DFT results

The reaction SnCl4 → SnCl3* + Cl* on amorphous Al2O3 with 7.2 OH/nm² (1.11 nm² periodic slab model) was studied in r2SCAN+rVV10 (remark: not checked against measurements; one patch of a glass that a learned potential made; other bonds change too; the slab has a lower form), where its reaction energy from the separated reactants to the adsorbed products equals -1.19 eV.
the reaction SiHCl2* → SiCl2* + H* on Mo(110) was studied in optB88-vdW//rev-vdW-DF2 (remark: not checked against measurements), where its ΔEr (each adsorbed species calculated separately) equals -0.19 eV.
the dissociation step Zn(C2H5)(a) → Zn(a) + C2H5(a) on tungsten (110) was studied in optB88-vdW//rev-vdW-DF2 (remark: this method puts whole depositions too far uphill), where its ΔEr (each adsorbed species calculated separately) equals -0.55 eV.
the H-transfer step from adsorbed SiH2 to the Ru(10-15) surface, SiH2* → SiH* + H* was studied in r2SCAN+rVV10//rev-vdW-DF2 (remark: not checked against measurements), where its ΔEr (each adsorbed species calculated separately) equals -1.08 eV.
O loss from HCHO* to give CH2* and O* on Si-terminated C49-TiSi2(021) (a axis shortest, b axis longest) was studied in optB88-vdW//rev-vdW-DF2 (remark: not checked against measurements; the surface itself rearranges), where its ΔEr (each adsorbed species calculated separately) equals -1.19 eV.
The reaction O-H* + Ru(tmm)(CO)3 → O-Ru(CO)3(tmm·H)* (Ru(tmm)(CO)3 = tricarbonyl(trimethylenemethane)ruthenium) at a full inhibitor layer of (tert-butyl)(dimethylamino)dimethylsilane (bound by SiMe2(tBu)(NMe2) + H* → SiC6H15* + C2H7N; 2.1 per nm²) on amorphous SiO2 with 4.1 OH/nm² (1.45 nm² periodic slab model) was studied in rev-vdW-DF2//r2SCAN+rVV10 (remark: not checked against measurements; one patch of a glass that a learned potential made; the slab has a lower form), where its reaction energy from the separated reactants to the adsorbed products equals 0.50 eV.
the reaction AlH2(acac)* → AlH2* + acac* on Rh(111) (acac: acetylacetonate) was studied in rev-vdW-DF2 (remark: this method puts whole depositions too far uphill; a bond is so stretched that an adsorbate may be little more than its pieces), where its ΔEr (each adsorbed species calculated separately) equals 0.58 eV.
Within RPBE//rev-vdW-DF2, the reaction SiHI2* → SiHI* + I* on Mo/Si-terminated tetragonal MoSi2(110) (remark: not checked against measurements) is found to have a ΔEr (each adsorbed species calculated separately) of 0.08 eV.
splitting of chemisorbed CH3NH into adsorbed CH3N and a hydrogen adatom on Si-terminated NiSi2(111) was studied in RPBE//rev-vdW-DF2 (remark: not checked against measurements), where its ΔEr (each adsorbed species calculated separately) equals 1.11 eV.
Within optB88-vdW//rev-vdW-DF2, the CH(a) + O(a) → OH(a) + C(a) step at the copper (111) surface (remark: not checked against measurements) is found to have a ΔEr (each adsorbed species calculated separately) of 0.72 eV.
The reaction [C6H5S]* + MoCl5 → Cl* + [C6H5S]MoCl4 at a full inhibitor layer of benzenethiol (bound by PhSH + NH2* → C6H5S* + NH3; 3.4 per nm²) on amorphous Si3N4 with surface densities of 4.3 NH2 and 4.3 NH per nm² (1.16 nm² periodic slab model) was studied in optB88-vdW//r2SCAN+rVV10 (remark: not checked against measurements; its edge-sharing tetrahedra may be unusually reactive; one patch of a glass that a learned potential made; the slab has a lower form), where its reaction energy from the separated reactants to the adsorbed products equals -1.30 eV and its ΔE, separated reactants → separated products equals -0.11 eV.
Within r2SCAN+rVV10, the reaction H* + H* → H2(g) (recombinative desorption) at two neighbouring rebonded atoms at a step's foot (Si-H and Si-H) on otherwise clean Si(001)-(2×1) with rebonded SB step edges (4.73 nm² simulation cell) (remark: not checked against measurements; a structure isn't fully relaxed; other bonds change too; the steps were kept buckled, though a level form with spins is lower in some methods) is found to have a ΔE_rxn (separated products) of 2.30 eV.
the reaction CH3CH2CH* → CH3CH2C* + H* on Ir(111) was studied in optB88-vdW//rev-vdW-DF2 (remark: not checked against measurements), where its ΔEr (each adsorbed species calculated separately) equals -0.89 eV.
The reaction O-H* + HfCp(NMe2)3 → O-Hf(C5H5)(NMe2)2* + HNMe2 (HfCp(NMe2)3 = (cyclopentadienyl)tris(dimethylamido)hafnium) at a full inhibitor layer of butanethiol (bound by BuSH + OH* → C4H9S* + H2O; 3.3 per nm²), less one molecule per cell, on amorphous HfO2 with 6.7 OH/nm² (1.19 nm² periodic slab model) was studied in r2SCAN+rVV10 (remark: not checked against measurements; one patch of a glass that a learned potential made; the separated products may be too high), where its ΔE, separated reactants → separated products equals -1.36 eV.
Within r2SCAN+rVV10//rev-vdW-DF2, the surface reaction Mo(NH2)Cl2(ads) → MoCl2(ads) + NH2(ads) on Mo/N-terminated β-Mo2N(001) (remark: this method puts whole depositions too far uphill) is found to have a ΔEr (each adsorbed species calculated separately) of 0.20 eV.